DFT results

formula  system  method  remark  log10 of the site-normalized net reaction rate in s⁻¹ at 150 °C, with competing channels neglected  log10 of the site-normalized net reaction rate in s⁻¹ at 250 °C, with competing channels neglected  log10 of the site-normalized net reaction rate in s⁻¹ at 350 °C, with competing channels neglected
amorphous SiO2 with 4.1 OH per 100 Å² of surface  reaction Ru(chd)(CO)3 → Ru(chd)(CO)2* + CO (Ru(chd)(CO)3 = tricarbonyl(1,3-cyclohexadiene)ruthenium) at a full inhibitor layer of acetic acid (bound by AcOH + OH* → C2H3O2* + H2O; 3.4 per nm²), less one molecule per cell,, 1.45 nm² cell, gas at 10 Pa  transition-state theory on r2SCAN+rVV10  not checked against measurements; one patch of a glass that a learned potential made; the slab has a lower form; with estimated vibrations  -11.9  -9.6  -8.1